Simulation summary

According to DFT-PBEsol, tetragonal HfO2:Mg,Nb (P42/nmc, 6.25% Mg and 12.5% Nb relative to all cations) (relaxed lattice parameters and positions (zero stress), one Hf26Nb4Mg2O64 SQS, no configurational averaging) (remark: the same calculation in r2SCAN+rVV10 missed its lab check; the tetragonal cell is distorted, and is tetragonal only on average) has an energy relative to the polar Pca21 phase of 49.4 meV per formula unit. According to DFT-PBEsol, the band of the Si-N stretch of NH2 bonded to Si (mixed with the Si-N stretch of NH2 bonded to Hf and Si; 2 modes per cell) at the reacting site before the step N-HfCl2(NH2)* + NH3 → N-HfCl(NH2)2* + HCl (earlier: HfCl4 binds at N-H and loses Cl as HCl, then NH3 replaces the grafted group's Cl with NH2, releasing HCl) on β-phase Si3N4 (0001) surface with areal densities of 6.0 NH2/nm² and 6.0 NH/nm² (cell area 1.5 nm²) (remark: not checked against measurements; less sure, as it couples to atoms that were held; rough, from few k-points) has an infrared intensity (per cell, summed over both in-plane directions) of 340 km/mol. According to HSE06 on r²SCAN geometries, a Ga atom (bonded to 5 O; 3.45 Å from the defect) at an O vacancy holding one H (charge +1; as H on metal; the missing O was bonded to 2 In, 1 Ga and 1 Zn; nearest metals Ga at 2.1 Å, In at 2.2 Å, Zn at 2.3 Å, In at 2.9 Å and Ga at 3.5 Å) in amorphous In-Ga-Zn oxide (In:Ga:Zn = 2:3:1) (remark: such values missed their lab check; a learned potential made the glass) has a quadrupole coupling C_Q of ⁷¹Ga of -16.6 MHz. According to HSE06 on r²SCAN geometries, an In atom (bonded to 5 O; 3.63 Å from the defect) at an O vacancy (charge +2; the missing O was bonded to 4 In and 1 Zn; nearest metals In at 2.3 Å, In at 2.3 Å, Zn at 2.4 Å, In at 2.4 Å and In at 2.5 Å) in indium zinc oxide (amorphous, 2 In per 1 Zn) (remark: such values missed their lab check, which had only other elements; a learned potential made the glass) has a quadrupole coupling C_Q of ¹¹⁵In of 233 MHz. According to DFT (r2SCAN), a substrate-free layer, 0.42 nm thick, parallel to the (110) plane of OsSi (osmium monosilicide) (Pm-3m, cubic) (2-atomic-layer-thick film) has a relaxed interlayer spacing (layers 1 and 2 from the top) of 2.031 Å. According to r²SCAN on r²SCAN+rVV10 geometries, γ-InSe (R3m) doped with Sn on 2% of the In sites (3.4×10²⁰ cm⁻³) (bulk layered crystal, periodic array of neutral dopants, site beside 3 Se and 1 In (in its layer's upper half, along z), at the undoped r2SCAN+rVV10 lattice, site symmetry m, no spin-orbit coupling) (remark: not checked against measurements; another form is close in energy, and other methods may prefer it; its carriers are neither clearly free nor bound) has a band velocity relative to the undoped band's (corrected for the array's band folding, conduction band, at the level that one electron per dopant would reach) of 0.95, a spectral weight kept by the unfolded band (conduction band, at the level that one electron per dopant would reach) of 90 %, a share of the band on Sn (conduction band, at the level that one electron per dopant would reach) of 2.7 % and a share of the band on the replaced atom before doping (conduction band, at the level that one electron per dopant would reach) of 0.8 %. At the PBEsol on HSE06 geometries level, a Si dangling bond (backed by two Si and one O) with added SH (charge 0; at the Si/SiO2 interface at the channel's upper face; nearest its centre are S at 0.8 Å, H at 1.2 Å and Si at 1.5 Å) in a stack of HfO2/SiO2 bilayer on (001) silicon (remark: atoms' shifts narrowly missed their lab check; one small model of the interface) shows an initial-state Si 2p binding-energy shift caused by the defect (one atom 3.3 Å from the defect's centre) of 0.02 eV, an initial-state Si 2p binding-energy shift caused by the defect (mean over 2 atoms 3.4 Å from the defect's centre) of 0.08 eV, an initial-state Si 2p binding-energy shift caused by the defect (one atom 3.5 Å from the defect's centre) of 0.00 eV, an initial-state Si 2p binding-energy shift caused by the defect (one atom 3.6 Å from the defect's centre) of 0.03 eV, an initial-state O 1s binding-energy shift caused by the defect (one atom 3.7 Å from the defect's centre) of -0.09 eV and an initial-state Si 2p binding-energy shift caused by the defect (one atom 3.8 Å from the defect's centre) of 0.00 eV. At the DFT (r2SCAN) level, substitutional N on the O site in amorphous Ga-Zn-O (Ga:Zn = 1:1) (remark: a learned potential made the glass; not checked against measurements, and a related check on crystals missed) shows a standard deviation over sites of the reaction energy of filling the O vacancy (from ½N2, charge 0 when empty and -1 when filled, Fermi level at the conduction band minimum) of 0.56 eV and a standard deviation over sites of the reaction energy of filling the O vacancy (from ½N2, charge +2 when empty and -1 when filled, Fermi level at the conduction band minimum) of 0.76 eV. According to DFT-PBEsol, the band of the O-H stretch of weakly hydrogen-bonded OH bonded to two La (one mode per cell) at the reacting site before the step O-H* + HfCl4 → O-HfCl3* + HCl on hydroxyl-covered (0001) facet of hexagonal-phase La2O3 (10.0 OH/nm²) (cell area 1.2 nm²) (remark: one of several forms of this termination) has a mean length of the stretching bonds of 0.973 Å. According to r²SCAN with half a core hole, an O atom (neighbours Ga at 1.88 Å (which has 4 O), In at 2.13 Å (5 O), In at 2.23 Å (5 O), In at 2.53 Å (6 O); 1.82 Å from the defect) at an O vacancy (charge +2; the missing O was bonded to 1 In and 2 Ga; nearest metals Ga at 2.1 Å, Ga at 2.2 Å, In at 2.3 Å, Ga at 3.2 Å and In at 3.5 Å) in amorphous In-Ga oxide (In:Ga = 2:1) (remark: such values missed their lab check; a learned potential made the glass) has a shift of the onset of the O K-edge absorption (relative to the same atom without the defect) of 0.57 eV and a shift of the centroid of the O K-edge absorption (relative to the same atom without the defect) of -0.36 eV. According to B3LYP-D4/C-PCM, the third intermediate in the aqueous cleavage of the Si-O bond of SiF3-OSi(OH)3 (a cluster model of SiO2) by HF2⁻ (1 further explicit water, etchant at 1 mol/L, associative path; at this point: adduct) has a Si-O distance (bond to the leaving group) of 1.952 Å. According to a mean-field microkinetic model on optB88-vdW//rev-vdW-DF2 (worse than guessing on published processes), thermal HfSi ALD on Si-terminated HfSi(210) (b < c < a) using a HfI4/SiH3CH3 pulse sequence (doses: 10 Pa for 2 s then 100 Pa for 10 s, with 5 s purges) (remark: this model missed its lab check; saturation is unsure, as dense layers rebuild the surface; no growth of HfSi; that may be false, as this functional puts deposition too far uphill) has a net Hf growth per cycle (100 °C) of 0.00 atoms/nm² and a net Si growth per cycle (100 °C) of 0.00 atoms/nm². According to DFT (r2SCAN), a Br_i center in RuAl (ruthenium aluminide) (Pm-3m, cubic) (p(HBr) = p(H2) = 1 bar, assuming no compound formation) (remark: not checked against measurements; the small cell strains the interstitial, raising its energy) has a log10 of the solubility in Br atoms per host atom (100 °C) of -106.9, a log10 of the solubility in Br atoms per host atom (400 °C) of -61.7 and a log10 of the solubility in Br atoms per host atom (800 °C) of -40.7. At the r²SCAN ΔSCF level, the Se_P–Mg_In center in zinc-blende indium phosphide (charge 0, atom: Se with 1 Mg at 2.63 Å and 3 In at 2.70 Å, part of the defect) (remark: such values missed their lab check, which had only other elements; one k-point can split like atoms by about 0.3 eV) shows a core-level Se 3d binding-energy shift (relative to Se on P's site at charge +1) of -0.34 eV, an initial-state part of the Se 3d shift (relative to Se on P's site at charge +1) of -0.45 eV and a final-state (screening) part of the Se 3d shift (relative to Se on P's site at charge +1) of 0.11 eV. At the HSE06 on r²SCAN geometries level, Te substituting for Sb at the Sb core of a 90° Shockley partial in GaSb (gallium antimonide) (F-43m, cubic) (Burgers vector 1/6⟨112⟩, line along ⟨110⟩, glide plane (111), core structure: glide set, with the double-period reconstruction, one defect per 17.3 Å of line) (remark: not checked against measurements; includes the potential of a charged line, which depends on the cell; an electronic state is unsure) shows a transition level above the bulk valence band (-1/-3, at the core) of 0.51 eV. At the r²SCAN on HSE06 geometries level, the La_Hf–In_Hf center in monoclinic hafnium oxide (charge -1, spin 1/2, about C1 symmetry, nucleus: Hf with 7 O at 2.03 to 2.31 Å, 2.16 Å from the atom with the most spin) (remark: this charge is never the stable one; the isotropic part lacks core polarization) shows an isotropic ¹⁷⁷Hf hyperfine coupling a of -4.25 MHz and an axial ¹⁷⁷Hf hyperfine coupling b (A∥ = a + 2b) of 1.79 MHz. According to HSE06 ΔSCF on r²SCAN+rVV10 geometries, a Si atom (bonded to 3 H and Si) of intact adsorbed Si2H6 on (-111)-oriented monoclinic ZrO2 after surface hydroxylation (4.5 × 10¹⁴ OH/cm² in bridging sites) (at a coverage of 0.75/nm²) (remark: not checked against measurements; a bond of the surface opens) has a core-level Si 2p3/2 binding-energy shift (relative to Si bonded to 3 H and Si in gaseous Si2H6) of -2.34 eV. According to r²SCAN with semicore states, an O atom (bonded to 1 In, 1 Ga and 2 Zn at 1.87 to 2.34 Å) in a-InGaZnO (In:Ga:Zn = 2:1:3) (defect-free, melt-quenched sample 7) (remark: such values missed their lab check; a learned potential made the glass) has a quadrupole coupling C_Q of ¹⁷O of -1.39 MHz. According to r²SCAN+rVV10, 4H-SiC(0001), with one H on each top Si atom, after replacing 6.1 H per nm² by I (0.98 nm² cell) (remark: from a provisional projection; on the hexagonally stacked one of this polytype's two terraces) has a mean ICOHP of the intact back bonds to C before the modification (surface Si bonded to 1 I of the added atoms) of -7.02 eV and a mean ICOHP of the intact back bonds to C after the modification (surface Si bonded to 1 I of the added atoms) of -7.04 eV. At the DFT (r2SCAN) level, an O atom (bonded to 2 Ga and 2 Zn; 3.81 Å from the defect) at an O vacancy with one H 2.6 Å away (charge -1; as H on metal; the missing O was bonded to 3 Ga; the metals nearest to the vacant site are Ga at 1.4 Å, Ga at 1.6 Å, Ga at 2.2 Å, Ga at 3.4 Å and Zn at 3.4 Å) in amorphous Ga-Zn oxide (Ga:Zn = 2:1) (remark: such values missed their lab check; a learned potential made the glass; metals trap two of the electrons) shows a quadrupole coupling C_Q of ¹⁷O of 3.76 MHz and a field-gradient asymmetry η of 0.71. At the level of a collision-limit estimate on r²SCAN-D4//PBE0-D3(BJ), the gas-phase reaction Hf(NH2)(OMe)3 → Hf(OMe)3 + NH2 (remark: not checked against measurements) shows a log10 of an upper bound on the high-pressure rate constant in s⁻¹ (200 °C) of -26.6, a log10 of an upper bound on the high-pressure rate constant in s⁻¹ (300 °C) of -18.7 and a log10 of an upper bound on the high-pressure rate constant in s⁻¹ (400 °C) of -13.3. At the optB86b-vdW on r²SCAN geometries level, vacancy-mediated Sn diffusion in TiB2 (titanium diboride) (P6/mmm, hexagonal) (on the Ti sublattice, in a pair with one Ti vacancy) (remark: not checked against measurements; may not be converged with the cell's size) shows a solute-vacancy binding energy (positive if they attract) of 0.56 eV. According to hybrid DFT (HSE06), a C vacancy near the interface of SiO2 on 4H-SiC(1-100) (3.7 Å into the 4H-SiC from interface 1, at a site bonded to 4 Si) (remark: one site in one model; this method missed its lab check) has a vertical level above valence band of 4H-SiC (charge 0 to -1) of 3.28 eV, a relaxation energy after the vertical transition (charge 0 to -1) of 0.55 eV, a vertical level above valence band of 4H-SiC (charge -1 to 0) of 2.10 eV, a relaxation energy after the vertical transition (charge -1 to 0) of 0.63 eV and a mass-weighted displacement ΔQ between the charge states (0/-1) of 2.2 amu^½ Å. At the B3LYP-D4/C-PCM level, the first transition state in the aqueous cleavage of the Ge-Ge bond of Ge(GeH3)(OH)2-GeH3 (a cluster model of germanium) by HF2⁻ (4 further explicit waters, etchant at 1 mol/L, associative path; at this point: Ge-F forms) shows a Ge-Ge distance (bond to the leaving group) of 2.449 Å, a magnitude of the imaginary frequency of 62 cm-1, a Ge-F distance (forming bond) of 2.669 Å and an angle between the forming bond and the bond to the leaving group of 88 degrees.